First-principles data

1. GeNb2SiSb2 [No. 115], Nb_Sb^{0}, 24-atom cell: r²SCAN density of states within about 0.4 eV of the Fermi level 0.295 states/eV per atom
2. Cu3Au-type TaIr3, Au_Ir, 1 in 24: r²SCAN density of states within about 0.4 eV of the Fermi level 0.352 states/eV per atom
3. CaMg5Pt6 [No. 65]: GGA-PBEsol density of states within about 0.4 eV of the Fermi level 0.242 states/eV per atom
4. Pd2B [Pnnm]: GGA-PBEsol density of states within about 0.4 eV of the Fermi level 0.261 states/eV per atom
5. Nb3Si2 [No. 127], Pb_Nb (6-fold site), 1 in 18: optPBE-vdW density of states within about 0.4 eV of the Fermi level 0.569 states/eV per atom
6. ZrAgCu [No. 187]: GGA-PBEsol density of states within about 0.4 eV of the Fermi level 0.643 states/eV per atom
7. In8N5P3 [No. 6], H_i^{0}, 32-atom cell: WC density of states within about 0.4 eV of the Fermi level 0.105 states/eV per atom
8. W2MoVTe8 [Imm2]: rVV10 density of states within about 0.4 eV of the Fermi level 0.414 states/eV per atom, spin polarisation near the Fermi level -11.58 %, largest spin moment on one atom 0.731 μB
9. Ta5Si3N [No. 193]: GGA-PBEsol density of states within about 0.4 eV of the Fermi level 0.364 states/eV per atom
10. Ni2PdSi4 [No. 8]: r²SCAN density of states within about 0.4 eV of the Fermi level 0.325 states/eV per atom, energy of mixing from Pd3Si4 and Ni3Si4 in the C2/m structure 40.53 meV/atom
11. ordered In2S1.5Se1.5 [No. 5]: GGA-PBEsol density of states within about 0.4 eV of the Fermi level 0.280 states/eV per atom
12. Au7CuIn2Sb2 [No. 12]: r²SCAN density of states within about 0.4 eV of the Fermi level 0.390 states/eV per atom
13. Sc3Ir3Ge2Si [No. 157], Pt_Ir, 1 in 9: HSE03+SOC density of states within about 0.4 eV of the Fermi level 0.269 states/eV per atom
14. MgVF6 [R-3], neutral V-on-Mg antisite, 32-atom cell: GGA-PBEsol density of states within about 0.4 eV of the Fermi level 0.488 states/eV per atom, spin polarisation near the Fermi level 99.87 %, net spin moment of the cell 7 μB, largest spin moment on one atom 1.443 μB
15. IrGe4 [No. 152], Sc_Ir, 11.1% Sc: HSE (remark: doubtful: the cell isn't fully relaxed) density of states within about 0.4 eV of the Fermi level 0.209 states/eV per atom
16. AgCu3In [P-1], neutral In-on-Cu antisite (site 4 of 4), 30-atom cell: rev-vdW-DF2 density of states within about 0.4 eV of the Fermi level 0.300 states/eV per atom
17. Ca3Rh8In [No. 160], Pd_Rh (site 2 of 4), 1 in 32: HSEsol density of states within about 0.4 eV of the Fermi level 0.571 states/eV per atom
18. ZrW2MoS8 [No. 8], Li_i^{0}, 24-atom cell: HSE06+D3(BJ) (remark: doubtful: the cells may differ in a second way, such as a distortion that only some of them made, so their differences needn't come from the stated change) density of states within about 0.4 eV of the Fermi level 0.116 states/eV per atom
19. Cu5Ge [R32]: PBEsol+D3(BJ) density of states within about 0.4 eV of the Fermi level 0.261 states/eV per atom
20. Ba3Cu4Sb4 [No. 12]: GGA-PBEsol density of states within about 0.4 eV of the Fermi level 0.257 states/eV per atom, shear modulus (Hill average) 30.41 GPa, Young's modulus (Hill average) 77.09 GPa, Poisson's ratio (Hill average) 0.267, longitudinal speed of sound in a polycrystal 3.754 km/s, transverse speed of sound in a polycrystal 2.115 km/s
21. Ba2Mg6Sn3 [No. 157], Mn_Mg (7-fold site), 1 in 18: GGA-PBEsol density of states within about 0.4 eV of the Fermi level 0.393 states/eV per atom, spin polarisation near the Fermi level -2.06 %, net spin moment of the cell 3.822 μB, largest spin moment on one atom 4.045 μB
22. IrNi2CuAl4 [No. 25]: BEEF-vdW density of states within about 0.4 eV of the Fermi level 0.331 states/eV per atom
23. Ta3Ir4Al [No. 123]: GGA-PBEsol density of states within about 0.4 eV of the Fermi level 0.611 states/eV per atom
24. PdAl2 [No. 225]: MS1 (remark: doubtful) density of states within about 0.4 eV of the Fermi level 0.334 states/eV per atom